Computed values

rVV10 predicts that rhombohedral SnGeSb2Se5 in R3m has a bulk modulus of 35 GPa.